The neutral sulfur vacancy (V_S) in galena (PbS) [Fm-3m, no. 225] (supercell of 32 atoms, under sulfur-rich conditions) was studied in DFT-PBE (remark: doubtful), where its E_f equals 2.24 eV. The neutral silicon vacancy (V_Si) (5-fold site) in SrAuSi3 [I4mm, no. 107] (biaxially strained by +0.75% in the (001) plane (ordered-cell indices), supercell of 25 atoms, chemical potentials of the pure elements) was studied in PET-OMat-S (machine-learned potential), where its E_f equals 1.21 eV.